| Formula | System | Method | Remark | Thermochemical threshold energy at 0 K [eV] |
|---|---|---|---|---|
| gas-phase dissociative electron attachment e⁻ + AlMe3(OMe2) → AlMe3⁻ + Me2O | - | CCSD(T)//ωB97X-D3(BJ) | not checked against measurements | 0.91 |
| gas-phase DEA channel SeO(OH) + e⁻ → SeO + OH⁻ | - | ωB97M-V//ωB97X-D3(BJ) | not checked against measurements | 0.87 |
| electron-induced heterolytic cleavage OsH4 → OsH3⁺ + H⁻ in the gas phase | - | CCSD(T)//ωB97X-D3(BJ) | not checked against measurements | 10.67 |
| gas-phase dissociative electron attachment e⁻ + CoCp → Co + Cp⁻ | - | PBE0-D3(BJ)//ωB97X-D3(BJ) | not checked against measurements | 1.10 |
| dissociative attachment process e + GaCl3(PH3) → Cl⁻ + GaCl2(PH3) in the gas phase | - | PBE0-D3(BJ)//ωB97X-D3(BJ) | not checked against measurements | 0.76 |
| gas-phase dissociative ionization e⁻ + MgEt(NH2) → MgEt + NH2⁺ + 2 e⁻ | - | ωB97M-V//ωB97X-D3(BJ) | not checked against measurements | 14.73 |
| gas-phase dissociative electron attachment e⁻ + Mo(NtBu)2(OH)2 → Mo(NtBu)2(OH)⁻ + OH | - | PBE0-D3(BJ)//ωB97X-D3(BJ) | not checked against measurements | 3.11 |
| the gas-phase dissociative electron attachment e⁻ + ZnMe(CH2SiMe3) → Zn(CH2SiMe3) + CH3⁻ | - | r2SCAN-D4//ωB97X-D3(BJ) | not checked against measurements | 3.05 |
| dissociative attachment process e + Rh(O)H → H⁻ + RhO in the gas phase | - | CCSD(T)//ωB97X-D3(BJ) | not checked against measurements; some of this molecule's thresholds have a large triples correction | 1.87 |
| the gas-phase dissociative ionization e⁻ + MePO3H2 → CH2P(O)(OH)2 + H⁺ + 2 e⁻ | parent molecule: methylphosphonic acid | B2GP-PLYP-D3(BJ)//ωB97X-D3(BJ) | not checked against measurements | 17.91 |
| gas-phase dissociative ionization e⁻ + MoO2MeCl → Mo(O)MeCl⁺ + O + 2 e⁻ | - | ωB97M-V//ωB97X-D3(BJ) | not checked against measurements | 14.63 |
| gas-phase dissociative electron attachment e⁻ + TiCl(OMe) → Ti(OMe)⁻ + Cl | - | CCSD(T)//ωB97X-D3(BJ) | not checked against measurements | 4.57 |
| gas-phase electron-impact dissociative ionization Fe(CO)3(OH2) + e⁻ → H2O⁺ + Fe(CO)3 + 2e⁻ | - | B2GP-PLYP-D3(BJ)//ωB97X-D3(BJ) | not checked against measurements; spin-contaminated | 12.78 |
| gas-phase electron-impact dissociative ionization MnOF2 + e⁻ → F⁺ + MnOF + 2e⁻ | - | ωB97M-V//ωB97X-D3(BJ) | not checked against measurements; the double hybrid and the other functionals disagree; spin-contaminated | 21.43 |
| the gas-phase dissociative ionization e⁻ + SnH3(NEt2) → SnH2(NEt2) + H⁺ + 2 e⁻ | - | B2GP-PLYP-D3(BJ)//ωB97X-D3(BJ) | not checked against measurements | 16.49 |
| gas-phase dissociative ionization e⁻ + ZnH(NHtBu) → Zn(NHtBu)⁺ + H + 2 e⁻ | - | r2SCAN-D4//ωB97X-D3(BJ) | not checked against measurements | 10.78 |